Calculated properties

Calculations on Ir6MnTi5 (space group P2/m) with r2SCAN meta-GGA (remark: not the ground state) yield a V/N of 14.7 Å³/atom.
Calculations on a (11-20) slab of PtGdP (~10 Å thick, outermost Gd replaced by La) with HSE06 hybrid DFT yield a theoretical band gap of 0.00 eV.